First-principles data

Q: What does r2SCAN give for Se-substituted BAs (F-43m, 1.56% Se occupancy on the As site, 5.7×10²⁰ cm⁻³) (without spin-orbit coupling, periodic arrangement of neutral dopant atoms, undoped bulk r2SCAN cell dimensions) (remark: not checked against measurements)?
A: The number of free electrons per dopant atom is 1.

Task: estimate the HISS + one-dimensional multiphonon theory with HSE06 coupling result for the Ge–vacancy complex (Ge_Al–V_O) in α-aluminium oxide (R-3c, no. 167) (spin magnetic moments of 0 and 1 μB in charge states +3 and +2, respectively, metastable in charge state +3) (remark: one charge is never the lowest (negative U); the pair isn't bound at some charges; the repulsion is overstated; such values missed their lab check badly, and real capture can be far faster).
Answer: σp (direct multiphonon, 300 K, q = +2) 5.7e-24 cm²

Q: What does PBEsol ΔSCF on r²SCAN geometries give for an added Si atom (bonded to 4 O at 1.60 to 1.70 Å; 3.5 Å into the orthorhombic Hf0.5Zr0.5O2 from the electrode's outer plane that the polarization points towards) at Si on Zr's site (3.5 Å into the orthorhombic Hf0.5Zr0.5O2 from the electrode's outer plane that the polarization points towards) in a stack of W(001)/o-Hf0.5Zr0.5O2/W(001) capacitor with an excess of 6.0 O/nm² (remark: atoms' shifts narrowly missed their lab check; one small model of the interface; the stack has a lower, rebuilt form; atoms move off their sites; the oxide's binding energies are probably too high)?
A: The Si 2p CEBE (zero at EF, scale calibrated to one measured line) is 103.07 eV.

Q: What does HSE06 give for the C–Nb complex (C_O–Nb_Zr) in monoclinic zirconium oxide (P21/c, no. 14) (most stable geometry for each charge state) (remark: not checked against measurements)?
A: The formation energy change ΔE_form at the VBM for defect charge +3 and a -1.5% hydrostatic change in cell volume is 19 meV, the formation energy change ΔE_form at the VBM for defect charge +3 and a +1.5% hydrostatic change in cell volume is -68 meV, the change in defect formation energy at -2% biaxial strain in the (001) plane for charge state +3, with the Fermi level at the VBM is -229 meV, the change in defect formation energy at +2% biaxial strain in the (001) plane for charge state +3, with the Fermi level at the VBM is -48 meV, the change in defect formation energy at -1% strain under uniaxial stress along [100], charge state +3, Fermi level at the VBM is -33 meV and the change in defect formation energy at +1% strain under uniaxial stress along [100], charge state +3, Fermi level at the VBM is 19 meV.

Q: What does r²SCAN on HSE06 geometries give for Ru on Si's site in 3C-SiC (F-43m) (3C polytype, charge +1, spin 1/2, about D2d symmetry)?
A: The net unpaired spin on all carbon atoms combined is 0.20 electrons, the net unpaired spin on all ruthenium atoms combined is 0.65 electrons and the net unpaired spin on all silicon atoms combined is 0.15 electrons.

Task: estimate the r2SCAN result for interstitial C near the interface of SiO2 on 4H-SiC(1-100) (6.2 Å into the 4H-SiC from interface 2, bonded to 1 C + 2 Si at charge +2, bonded to 4 Si at charge -2) (remark: one site in one model; the same calculation in HSE06 missed its lab check).
Answer: effective electron correlation energy, U_eff, of the defect in charge state +1 0.67 eV

Q: What does harmonic transition-state theory on optB88-vdW//rev-vdW-DF2 give for the reaction AlClF* → AlCl* + F* on Al-terminated NiAl(100) (remark: the same calculation in rev-vdW-DF2 missed its lab check on barriers)?
A: The log₁₀ of the forward rate constant kf (s⁻¹) at 200 °C is 9.2, the log₁₀ of the forward rate constant kf (s⁻¹) at 300 °C is 9.8, the log₁₀ of the forward rate constant kf (s⁻¹) at 400 °C is 10.3 and the lg(k_rev/s⁻¹) at 300 °C, site-normalised, unit coverages is 5.7.

Task: estimate the HSE06 (partly with r²SCAN force constants) + T-matrix and Boltzmann transport result for a Re substitutional on Mg in B1 magnesia (q = +2, S = 3/2, without phonon–carrier scattering, n_def = 1×10²⁰ cm⁻³) (remark: the same calculation in r2SCAN missed its lab check on dopants that give free carriers; the defect's scattering is probably a little low; leaves out scattering by the defect's spin or reorientation).
Answer: lattice thermal conductivity κL at 200 K 48.3 W/(m·K), lattice thermal conductivity κL at 400 K 28.7 W/(m·K) and lattice thermal conductivity κL at 600 K 19.6 W/(m·K)

Q: What does harmonic transition-state theory on optB88-vdW//rev-vdW-DF2 give for the reaction Si2Cl6* → 2 SiCl3* on Ni-terminated δ-Ni2Si(100) (axes b < a < c) precovered with 3.8 CO per nm² (slab area 1.05 × 10⁻¹⁴ cm² per cell) (remark: the same calculation in rev-vdW-DF2 missed its lab check on clean surfaces' barriers; the layer rearranges into a higher form than its reference, and a lower one may exist; DFT didn't follow the whole path; may be too fast, as any rise to the separated fragments isn't counted)?
A: The log₁₀ of the forward rate constant kf (s⁻¹) at 200 °C is -0.7, the log₁₀ of the forward rate constant kf (s⁻¹) at 300 °C is 1.6, the log₁₀ of the forward rate constant kf (s⁻¹) at 400 °C is 3.2 and the log10 of the reactive sticking coefficient at 300 °C, neglecting site blocking by the layer is -8.1.

Q: What does r2SCAN give for an O atom (bonded to 2 In and 1 Zn; to 2 In and 2 Zn without the defect; 2.78 Å from the defect) at interstitial H (charge -1; as a hydroxyl; nearest metals Ga at 2.4 Å, In at 2.5 Å, Ga at 2.5 Å, Zn at 2.6 Å and Zn at 2.6 Å) in amorphous In-Ga-Zn oxide (In:Ga:Zn = 5:1:6) (remark: such values missed their lab check; a learned potential made the glass; it may ionize in a larger cell; metals trap two of the electrons, and in HSE06 such forms are almost never as stable as charge +1; includes a lasting rearrangement of the glass)?
A: The ¹⁷O quadrupole coupling C_Q (eQV_zz/h) is 4.91 MHz and the ηQ is 0.87.

Q: What does r²SCAN on r²SCAN+rVV10 geometries give for a freestanding Hf0.5Zr0.5O2 membrane with (101) faces and 8 cation layers, derived from the centrosymmetric Pbcn polymorph (Miller indices referred to a 4.9 × 5.7 × 5.2 Å cell, alternating Hf and Zr planes, 2 H2O adsorbed per 41 Å² cell on each surface) (remark: not checked against measurements; it may have no barrier to the lower form; sensitive to the arrangement of H; only metastable)?
A: The absolute vacuum-level difference between the two surfaces is 0.12 eV.

Q: What does r2SCAN give for V dissolved in molybdenum mononitride (Pnma, no. 62) (chemical potentials bounded by the elemental phases or spontaneous vacancy formation, competing compounds not considered) (remark: not checked against measurements; the perfect host can distort, which makes this less sure; this route is in doubt)?
A: The Mo-rich equilibrium activation enthalpy of interstitial diffusion, with its most stable site as the zero of energy is 8.99 eV and the N-rich equilibrium activation enthalpy of interstitial diffusion, with its most stable site as the zero of energy is 10.02 eV.

Q: What does r2SCAN give for a free-standing 0.48 nm thick (10-10) film of Re (P63/mmc) (4 atomic layers, both faces Re-terminated and cut 0.80 Å above the next layer, 300 K, current along [0001]) (remark: not checked against measurements)?
A: The ballistic conductance normalised to width is 6.97 G₀/nm, the ballistic conductance per unit cross-sectional area is 1.13 ×10¹⁵ S/m², the ratio of ballistic conductance per cross-sectional area to that of the bulk is 0.748 and the σ/σ_bulk in the constant relaxation time approximation with τ = τ_bulk is 0.649.

Q: What does DD-PBE0 on r²SCAN geometries give for an extra Ir atom in amorphous hydrogenated SiC (SiC:H) containing 42% H (ground-state site in each structural model, averaged over models) (remark: not checked against measurements; the glass is a bond-switching model; charge or spin leaves the guest in some cells)?
A: The trap level Et − Ev (+/0) is 1.35 eV and the trap level Et − Ev (0/-) is 2.08 eV.

Task: estimate the r²SCAN+rVV10 on r²SCAN geometries result for decohesion between adjacent (10-10) planes in gallium(III) phosphide (P63mc, no. 186) (wurtzite, cleaved across the 2.22 Å interlayer spacing, mixed Ga/P termination on both faces) (remark: not checked against measurements).
Answer: relaxed W_sep (1×1 cell, total for the two surfaces) 1.84 J/m^2, rigid decohesion energy (sum over both surfaces, no relaxation) 2.81 J/m^2 and ideal cleavage strength (rigid separation, estimated at the opening where the r2SCAN stress peaks) 19.3 GPa

Task: estimate the RPBE//rev-vdW-DF2 result for the fragmentation of adsorbed AlH2(CH2CHCH2) into AlH2 and CH2CHCH2 adspecies on Al-terminated Ni2Al3(10-11) (remark: the barrier may be too low, as DFT didn't follow the whole path).
Answer: transition-state energy relative to the adsorbed reactant 0.39 eV and transition-state energy relative to the gas-phase reactant -1.39 eV

Q: What does r²SCAN+rVV10 on r²SCAN geometries give for an added Ag atom in a-Ga2O3 (net charge +2, Fermi energy at midgap, cell average over ground-state sites) (remark: not checked against measurements; a learned potential made the glass)?
A: The solution energy with bulk silver as the reference state is 0.75 eV and the E_sol (ref. free Ag atom) is -2.42 eV.

Q: What does PBEsol on rescaled r²SCAN geometries give for Br migration by the interstitial mechanism in CoSi (P213) (on the way Br takes a site of Co and pushes that atom out) (remark: not checked against measurements; the small cell strains the interstitial, raising its energy; the small cell strains the saddle, raising its energy; an unconverged hop may be higher)?
A: The migration barrier for 3D diffusion without ZPE correction is 0.99 eV and the ZPE-corrected 3D migration barrier (ZPE from r2SCAN) is 0.99 eV.

Q: What does r²SCAN+rVV10 on r²SCAN geometries give for an extra Mo atom in amorphous TiSi2O6 (charge 0, mean over cells' lowest sites) (remark: not checked against measurements; a learned potential made the glass; charge or spin leaves the guest in some cells; an electronic state is unsure)?
A: The solution energy with bulk molybdenum as the reference state is 2.61 eV and the E_sol (ref. free Mo atom) is -3.38 eV.

Q: What does DD-r²SCAN give for a Co substitutional on B in zinc-blende boron nitride (spin state with total moment 2 μB for defect charge 0 and 3 μB for defect charge -1)?
A: The trap level Et − Ev (0/-) is 2.33 eV and the trap depth Ec − Et (0/-) is 4.34 eV.

Q: What does optB88-vdW//rev-vdW-DF2 give for SiBr2I on the Sc/Si-terminated ScSi(010) surface (c < a < b setting) (remark: the same calculation in rev-vdW-DF2 missed its lab check; some starts fell apart, so it may be short-lived)?
A: The formation energy with HBr(g), SiH4(g), HI(g) and H2(g) as reference species is -5.22 eV.

Q: What does PBE0-D3(BJ)/SMD//B3LYP-D4 give for the aqueous cleavage of the Sb-O bond of Sb(OH)2-OSb(OH)2 (a cluster model of the native oxide of a III-V compound of Sb) by H3PO4 (3 further explicit waters, etchant at 1 mol/L, an alternative to the lowest path found, associative path) (remark: this method missed its lab check; rough, as a constrained structure stands in for a saddle)?
A: The Gibbs free energy barrier at 25 °C (largest rise from the reactants or any preceding minimum) is 27.8 kJ/mol.

Task: estimate the HSE06 result for N on P's site next to a vacancy of In in zinc-blende InP (F-43m) (charge -2, spin 1/2, about Cs symmetry, nucleus: P with 4 In at 2.56 to 2.58 Å, 4.04 Å from the atom with the most spin) (remark: the isotropic part lacks core polarization).
Answer: ³¹P A-tensor principal component of least magnitude 18.2 MHz, ³¹P hyperfine parameter Ayy (principal value of intermediate magnitude) 18.9 MHz and ³¹P principal hyperfine coupling constant (largest in magnitude) 62.1 MHz

Task: estimate the PBEsol result for the band of the Si-Cl stretch of Cl bonded to Si (one mode per cell) at the reacting site after the step MoO2Cl2 → MoO2Cl* + Cl* on clean Si(100)-p(2×2) with buckled dimers (computational cell 1.2 nm² in area) (remark: the product may have lower forms).
Answer: harmonic frequency ω 523 1/cm

Task: estimate the r²SCAN + transition-state theory with a kT/h prefactor result for oxygen vacancy (V_O) in the vicinity of the Al2O3/Si(001) interface (0.5 Å into the amorphous Al2O3 from interface 2, the lower (001) face of Si against Al2O3, total charge +1, reaction: H in the O vacancy → the vacancy + H on a nearby anion) (remark: one path at one site in one model; not checked against measurements).
Answer: log10 of the zero-point-energy-corrected forward reaction frequency in Hz (s⁻¹) at 125 °C -4.9 and log10 of the zero-point-energy-corrected forward reaction frequency in Hz (s⁻¹) at 400 °C 2.6

Q: What does DD-RSH-CAM give for Gd on Zn's site in ZnTe (F-43m) (remark: this method missed its lab check on levels)?
A: The ZPL energy for hole capture by the 0 charge state is 2.15 eV, the structural relaxation energy after a defect of charge 0 captures a hole is 0.33 eV, the ⟨ħω⟩ (h⁺ capture, initial q = 0) is 15 meV, the S (Huang–Rhys, lower bound) for h⁺ capture at q = 0 is 22.6, the ΔEb (classical, nonradiative hole capture, q = 0) is 2.46 eV and the free-to-bound emission peak (radiative hole capture, initial q = 0) is 1.81 eV.

Task: estimate the r²SCAN+rVV10 result for the band of the antisymmetric deformation of CH3 bonded to N (4 modes per cell) at the reacting site before the step O-H* + O-SiMe2(NMe2)* → (O)2SiMe2* + HNMe2 (earlier: SiMe2(NMe2)2 binds at O-H and loses NMe2 as HNMe2) on amorphous InGaZnO4 surface with 6.9 OH groups per nm² (computational cell 1.2 nm² in area) (remark: not checked against measurements; one small patch, and a learned potential made the glass).
Answer: IR intensity per cell from the dynamic dipole normal to the surface 4.9 km/mol

Q: What does CCSD(T)//ωB97X-D3(BJ) give for the gas-phase dissociation SbPhCl2 → SbCl2 + Ph (remark: not checked against measurements)?
A: The energy required to break the bond at T = 0 K is 2.97 eV.

Q: What does r²SCAN ΔSCF on r²SCAN+rVV10 geometries give for a surface Hf atom (bonded to 6 O and H; 1.7 Å below the adsorbate-free surface's top heavy atom) beside intact adsorbed Hf(NEt2)4 on surface-hydroxylated m-HfO2(-111) (2.3 OH_t and 2.3 OH_br per nm²) (adsorbate coverage of 0.57 per nm²) (remark: its lab check passed, but had no case like this; its calibration, in a metal, may not carry over; at best metastable, as a reacted form is lower; less sure, as electrons probably drifted into a level that the hole pulls down; less sure for a transition metal in a compound)?
A: The EB(Hf 4f7/2) (adsorbate-free surface E_vac = 0, calibrated to one experimental line) is 21.35 eV.

Task: estimate the HSE06 on r²SCAN geometries result for 3.0×10²¹ cm⁻³ Tl-doped SiC (polytype 4H, P63mc, C-site dopant fraction 6.25%) (periodic supercell, dopant charge state q = 0, h site next to 4 Si, undoped r2SCAN cell parameters, site point group 3m, SOC not included) (remark: not checked against measurements; the structure may be peculiar to so small a cell; another form is close in energy, and other methods may prefer it; the conduction band edge is ill-defined).
Answer: shift upon doping of the 4th-lowest conduction-band-edge sublevel 0.416 eV and spectral weight of the 4th-lowest sublevel of the split conduction band minimum 25 %

Q: What does r²SCAN+rVV10//rev-vdW-DF2 give for HCl/Si-terminated Mo3Si(110) with an N precoverage of 11.8 nm⁻² (slab area 1.35 × 10⁻¹⁴ cm² per cell) (remark: the same calculation in rev-vdW-DF2 missed its lab check on clean surfaces; the surface itself rearranges; the layer rearranges into a lower form than its reference; an adsorbed state may be short-lived; may include a further rebuilding of the surface)?
A: The adsorption energy, with more negative values meaning stronger binding is -0.26 eV and the shift in adsorption energy vs. the clean surface (positive if weaker) is 0.06 eV.

Task: estimate the harmonic transition-state theory on optB88-vdW//rev-vdW-DF2 result for the reaction TaCp(CO)3* → Ta(CO)3* + (Cp)* on N-terminated ε-TaN(10-11) (remark: the same calculation in rev-vdW-DF2 missed its lab check on barriers).
Answer: log₁₀ of the forward rate constant kf (s⁻¹) at 200 °C 12.0, log₁₀ of the forward rate constant kf (s⁻¹) at 300 °C 12.5, log₁₀ of the forward rate constant kf (s⁻¹) at 400 °C 12.8 and lg(k_rev/s⁻¹) at 300 °C, site-normalised, unit coverages 9.5